Calculated properties

* gas-phase insertion WH2Cp2 + GeH2 → WH(GeH3)Cp2: transition-state theory with Eckart tunneling on ωB97M-V//ωB97X-D3(BJ) (remark: this method missed its lab check on rates; overstated, as the saddle lies below the reactants; may be far slower at low pressure) log10(k∞/k_coll) at 100 °C -1.5, log10(k∞/k_coll) at 200 °C -2.2, log10(k∞/k_coll) at 300 °C -2.7, log10(k∞/k_coll) at 400 °C -3.0
* protonolysis reaction Rh(CH2CHCH2)(CO)2(g) + CH3SH(g) → Rh(CH3S)(CO)2(g) + CH3CHCH2(g): transition-state theory with Eckart tunneling on ωB97M-V//ωB97X-D3(BJ) (remark: this method missed its lab check on rates) log10(k∞/k_coll) at 100 °C -11.9, log10(k∞/k_coll) at 200 °C -10.6, log10(k∞/k_coll) at 300 °C -9.7, log10(k∞/k_coll) at 400 °C -9.0
* protonolysis reaction SiI3CH3(g) + HI(g) → SiI4(g) + CH4(g): transition-state theory with Eckart tunneling on ωB97M-V//ωB97X-D3(BJ) (remark: this method missed its lab check on rates) log10(k∞/k_coll) at 100 °C -35.2, log10(k∞/k_coll) at 200 °C -28.7, log10(k∞/k_coll) at 300 °C -24.4, log10(k∞/k_coll) at 400 °C -21.4
* protonolysis reaction Hf(CH3O)3(OH)(g) + H2O(g) → Hf(CH3O)2(OH)2(g) + CH3OH(g): transition-state theory with Eckart tunneling on ωB97M-V//ωB97X-D3(BJ) (remark: this method missed its lab check on rates; overstated, as the saddle lies below the reactants) log10(k∞/k_coll) at 100 °C -3.4, log10(k∞/k_coll) at 200 °C -3.6, log10(k∞/k_coll) at 300 °C -3.7, log10(k∞/k_coll) at 400 °C -3.8
* gas-phase protonolysis Rh(hfac)(CO)2 + HI → RhI(CO)2 + Hhfac, Hhfac: hexafluoroacetylacetone (enol), hfac: hexafluoroacetylacetonate: transition-state theory with Eckart tunneling on ωB97M-V//ωB97X-D3(BJ) (remark: this method missed its lab check on rates) log10(k∞/k_coll) at 100 °C -12.0, log10(k∞/k_coll) at 200 °C -10.1, log10(k∞/k_coll) at 300 °C -8.9, log10(k∞/k_coll) at 400 °C -8.0
* protonolysis reaction WO(OH)Cl3(g) + H2O(g) → WO(OH)2Cl2(g) + HCl(g): transition-state theory with Eckart tunneling on ωB97M-V//ωB97X-D3(BJ) (remark: this method missed its lab check on rates) log10(k∞/k_coll) at 100 °C -4.9, log10(k∞/k_coll) at 200 °C -4.9, log10(k∞/k_coll) at 300 °C -4.9, log10(k∞/k_coll) at 400 °C -4.8
* the gas-phase protolysis Ni(CH2CHCH2)2 + PH3 → Ni(CH2CHCH2)(PH2) + CH3CHCH2: transition-state theory with Eckart tunneling on ωB97M-V//ωB97X-D3(BJ) (remark: this method missed its lab check on rates) log10(k∞/k_coll) at 100 °C -17.8, log10(k∞/k_coll) at 200 °C -14.9, log10(k∞/k_coll) at 300 °C -13.0, log10(k∞/k_coll) at 400 °C -11.6
* protolytic ligand substitution of ZrCl4(g) with CH3CH(CH3)OH(g) that produces Zr(CH3CH(CH3)O)Cl3(g) and releases HCl(g): transition-state theory with Eckart tunneling on ωB97M-V//ωB97X-D3(BJ) (remark: this method missed its lab check on rates) log10(k∞/k_coll) at 100 °C -4.4, log10(k∞/k_coll) at 200 °C -4.6, log10(k∞/k_coll) at 300 °C -4.8, log10(k∞/k_coll) at 400 °C -4.8
* protonolysis reaction Ti(OH)3Cl(g) + H2O(g) → Ti(OH)4(g) + HCl(g): transition-state theory with Eckart tunneling on ωB97M-V//ωB97X-D3(BJ) (remark: this method missed its lab check on rates) log10(k∞/k_coll) at 100 °C -7.8, log10(k∞/k_coll) at 200 °C -7.2, log10(k∞/k_coll) at 300 °C -6.7, log10(k∞/k_coll) at 400 °C -6.4
* the gas-phase silylation Ni(CH2CHCH2)Cp + Si2Cl6 → Ni(SiCl3)Cp + SiCl3CH2CHCH2: transition-state theory with Eckart tunneling on ωB97M-V//ωB97X-D3(BJ) (remark: not checked against measurements; needs a change of spin, so may be far slower; another path, which needs no crossing of spins, may set the rate; a far lower saddle may exist) log10 reaction probability per collision (100 °C, triplet channel, high-pressure limit) -16.8, log10 reaction probability per collision (200 °C, triplet channel, high-pressure limit) -14.4, log10 reaction probability per collision (300 °C, triplet channel, high-pressure limit) -12.8, log10 reaction probability per collision (400 °C, triplet channel, high-pressure limit) -11.7
* gas-phase protolysis NiCp(NO) + CH3OH → Ni(CH3O)(NO) + CpH: transition-state theory with Eckart tunneling on ωB97M-V//ωB97X-D3(BJ) (remark: this method missed its lab check on rates; spin-contaminated) log10(k∞/k_coll) at 100 °C -19.1, log10(k∞/k_coll) at 200 °C -15.9, log10(k∞/k_coll) at 300 °C -13.8, log10(k∞/k_coll) at 400 °C -12.3
* gas-phase addition reaction of WOF4 with HBr giving W(OH)BrF4: transition-state theory with Eckart tunneling on ωB97M-V//ωB97X-D3(BJ) (remark: not checked against measurements; may be far slower at low pressure) log10(k∞/k_coll) at 100 °C -16.0, log10(k∞/k_coll) at 200 °C -13.4, log10(k∞/k_coll) at 300 °C -11.8, log10(k∞/k_coll) at 400 °C -10.5
* protonolysis reaction SiF(NH2)3(g) + NH3(g) → Si(NH2)4(g) + HF(g): transition-state theory with Eckart tunneling on ωB97M-V//ωB97X-D3(BJ) (remark: this method missed its lab check on rates; part of the path wasn't followed, so the barrier may be higher) log10(k∞/k_coll) at 100 °C -18.9, log10(k∞/k_coll) at 200 °C -16.0, log10(k∞/k_coll) at 300 °C -14.1, log10(k∞/k_coll) at 400 °C -12.8
* gas-phase ligand exchange SiHCl3 + Si(CH3)3(N(CH3)2) → SiHCl2N(CH3)2 + SiCl(CH3)3: transition-state theory with Eckart tunneling on ωB97M-V//ωB97X-D3(BJ) (remark: not checked against measurements; part of the path wasn't followed, so the barrier may be higher) log10(k∞/k_coll) at 100 °C -20.1, log10(k∞/k_coll) at 200 °C -17.5, log10(k∞/k_coll) at 300 °C -15.7, log10(k∞/k_coll) at 400 °C -14.5
* protonolysis reaction SiBr2(NH2)2(g) + NH3(g) → SiBr(NH2)3(g) + HBr(g): transition-state theory with Eckart tunneling on ωB97M-V//ωB97X-D3(BJ) (remark: this method missed its lab check on rates; a lower saddle may exist) log10(k∞/k_coll) at 100 °C -5.0, log10(k∞/k_coll) at 200 °C -5.0, log10(k∞/k_coll) at 300 °C -5.0, log10(k∞/k_coll) at 400 °C -5.0
* gas-phase oxidative addition of N2H4 to the N,N'-dimethylacetamidinate complex Ir(Me-amd)(CO)2, forming Ir(Me-amd)(NH2)2(CO)2, Me-amd: N,N'-dimethylacetamidinate: transition-state theory with Eckart tunneling on ωB97M-V//ωB97X-D3(BJ) (remark: this method missed its lab check on rates; spin-contaminated; may be far slower at low pressure) log10(k∞/k_coll) at 100 °C -35.1, log10(k∞/k_coll) at 200 °C -29.0, log10(k∞/k_coll) at 300 °C -25.0, log10(k∞/k_coll) at 400 °C -22.1
* the gas-phase protolysis Mo(OH)2Cl3 + H2O → Mo(OH)3Cl2 + HCl: transition-state theory with Eckart tunneling on ωB97M-V//ωB97X-D3(BJ) (remark: this method missed its lab check on rates) log10(k∞/k_coll) at 100 °C -6.6, log10(k∞/k_coll) at 200 °C -6.2, log10(k∞/k_coll) at 300 °C -6.0, log10(k∞/k_coll) at 400 °C -5.8
* metathesis reaction PtH(CH3)(CO)2 + BH3 → PtH2(CO)2 + BH2CH3 in the gas phase: transition-state theory with Eckart tunneling on ωB97M-V//ωB97X-D3(BJ) (remark: not checked against measurements; overstated, as the saddle lies below the reactants) log10(k∞/k_coll) at 100 °C -5.1, log10(k∞/k_coll) at 200 °C -5.0, log10(k∞/k_coll) at 300 °C -4.9, log10(k∞/k_coll) at 400 °C -4.8
* protonolysis reaction Ta(NH2)Br4(g) + NH3(g) → Ta(NH2)2Br3(g) + HBr(g): transition-state theory with Eckart tunneling on ωB97M-V//ωB97X-D3(BJ) (remark: this method missed its lab check on rates) log10(k∞/k_coll) at 100 °C -9.0, log10(k∞/k_coll) at 200 °C -8.0, log10(k∞/k_coll) at 300 °C -7.4, log10(k∞/k_coll) at 400 °C -7.0
* the gas-phase abstraction Ni(Me-amd)2 + H → Ni(CH3NC(CH2)NCH3)(Me-amd) + H2, Me-amd: N,N'-dimethylacetamidinate: transition-state theory with Eckart tunneling on ωB97M-V//ωB97X-D3(BJ) (remark: not checked against measurements) log10(k∞/k_coll) at 100 °C -6.4, log10(k∞/k_coll) at 200 °C -5.6, log10(k∞/k_coll) at 300 °C -5.0, log10(k∞/k_coll) at 400 °C -4.6
* formation of MoH(CH2CHCHCH2)2(OH) from Mo(CH2CHCHCH2)2 and H2O by gas-phase oxidative addition: transition-state theory with Eckart tunneling on ωB97M-V//ωB97X-D3(BJ) (remark: this method missed its lab check on rates; needs a change of spin, so may be far slower; another path, which needs no crossing of spins, may set the rate; may be far slower at low pressure) high-pressure-limit log₁₀(reaction efficiency per collision) on the singlet PES at 100 °C -14.2, high-pressure-limit log₁₀(reaction efficiency per collision) on the singlet PES at 200 °C -12.5, high-pressure-limit log₁₀(reaction efficiency per collision) on the singlet PES at 300 °C -11.2, high-pressure-limit log₁₀(reaction efficiency per collision) on the singlet PES at 400 °C -10.4
* protonolysis reaction Rh(CH2CHCH2)3(g) + CH3CH2OH(g) → Rh(CH2CHCH2)2(CH3CH2O)(g) + CH3CHCH2(g): transition-state theory with Eckart tunneling on ωB97M-V//ωB97X-D3(BJ) (remark: this method missed its lab check on rates) log10(k∞/k_coll) at 100 °C -13.8, log10(k∞/k_coll) at 200 °C -12.2, log10(k∞/k_coll) at 300 °C -11.2, log10(k∞/k_coll) at 400 °C -10.4
* the gas-phase protolysis MoI4 + HCl → MoClI3 + HI: transition-state theory with Eckart tunneling on ωB97M-V//ωB97X-D3(BJ) (remark: this method missed its lab check on rates; part of the path wasn't followed, so the barrier may be higher) log10(k∞/k_coll) at 100 °C -10.5, log10(k∞/k_coll) at 200 °C -9.0, log10(k∞/k_coll) at 300 °C -8.0, log10(k∞/k_coll) at 400 °C -7.3
* gas-phase abstraction Ir(cod)Cp + H → Ir(cyclo[CH2CH2CHCHCH2CHCHCH])Cp + H2, cod: 1,5-cyclooctadiene: transition-state theory with Eckart tunneling on ωB97M-V//ωB97X-D3(BJ) (remark: not checked against measurements) log10(k∞/k_coll) at 100 °C -4.5, log10(k∞/k_coll) at 200 °C -4.0, log10(k∞/k_coll) at 300 °C -3.7, log10(k∞/k_coll) at 400 °C -3.5
* the gas-phase ligand exchange AlH(CH3)2 + Si(CH3)3(N(CH3)2) → Al(N(CH3)2)(CH3)2 + SiH(CH3)3: transition-state theory with Eckart tunneling on ωB97M-V//ωB97X-D3(BJ) (remark: not checked against measurements; overstated, as the saddle lies below the reactants) log10(k∞/k_coll) at 100 °C -6.6, log10(k∞/k_coll) at 200 °C -6.8, log10(k∞/k_coll) at 300 °C -6.8, log10(k∞/k_coll) at 400 °C -6.9
* gas-phase silylation ScCp2Cl + SiH4 → Sc(SiH3)CpCl + CpH: transition-state theory with Eckart tunneling on ωB97M-V//ωB97X-D3(BJ) (remark: not checked against measurements) log10(k∞/k_coll) at 100 °C -28.2, log10(k∞/k_coll) at 200 °C -21.9, log10(k∞/k_coll) at 300 °C -18.4, log10(k∞/k_coll) at 400 °C -16.2
* gas-phase ligand exchange MoHCp(CO)3 + AlCl3 → MoCpCl(CO)3 + AlHCl2: transition-state theory with Eckart tunneling on ωB97M-V//ωB97X-D3(BJ) (remark: not checked against measurements) log10(k∞/k_coll) at 100 °C -14.9, log10(k∞/k_coll) at 200 °C -12.8, log10(k∞/k_coll) at 300 °C -11.5, log10(k∞/k_coll) at 400 °C -10.6
* gas-phase abstraction Mo(PhMe)2 + OH → Mo(cyclo[C(CH2)CHCHCHCHCH])(PhMe) + H2O: transition-state theory with Eckart tunneling on ωB97M-V//ωB97X-D3(BJ) (remark: not checked against measurements; in ωB97M-V at 300 °C it's limited by collisions, so only an upper bound; overstated, as the saddle lies below the reactants) log10(k∞/k_coll) at 100 °C 0.0, log10(k∞/k_coll) at 200 °C 0.0, log10(k∞/k_coll) at 300 °C 0.0, log10(k∞/k_coll) at 400 °C 0.0
* the gas-phase protolysis Ta(CH3)2(NH2)Cl2 + NH3 → Ta(CH3)(NH2)2Cl2 + CH4: transition-state theory with Eckart tunneling on ωB97M-V//ωB97X-D3(BJ) (remark: this method missed its lab check on rates) log10(k∞/k_coll) at 100 °C -12.6, log10(k∞/k_coll) at 200 °C -11.1, log10(k∞/k_coll) at 300 °C -10.0, log10(k∞/k_coll) at 400 °C -9.2
* protonolysis reaction Ta(NH2)2Cl3(g) + NH3(g) → Ta(NH2)3Cl2(g) + HCl(g): transition-state theory with Eckart tunneling on ωB97M-V//ωB97X-D3(BJ) (remark: this method missed its lab check on rates) log10(k∞/k_coll) at 100 °C -10.2, log10(k∞/k_coll) at 200 °C -9.0, log10(k∞/k_coll) at 300 °C -8.2, log10(k∞/k_coll) at 400 °C -7.7
* protonolysis reaction AlH(C2H5)2(g) + H2(g) → AlH2(C2H5)(g) + C2H6(g): transition-state theory with Eckart tunneling on ωB97M-V//ωB97X-D3(BJ) (remark: this method missed its lab check on rates) log10(k∞/k_coll) at 100 °C -17.9, log10(k∞/k_coll) at 200 °C -15.0, log10(k∞/k_coll) at 300 °C -13.1, log10(k∞/k_coll) at 400 °C -11.7
* metathesis reaction RuH(O)F3 + BH3 → RuH2(O)F2 + BH2F in the gas phase: transition-state theory with Eckart tunneling on ωB97M-V//ωB97X-D3(BJ) (remark: not checked against measurements; a species has a lower, rearranged form; overstated, as the saddle lies below the reactants) log10(k∞/k_coll) at 100 °C -2.2, log10(k∞/k_coll) at 200 °C -2.5, log10(k∞/k_coll) at 300 °C -2.7, log10(k∞/k_coll) at 400 °C -2.8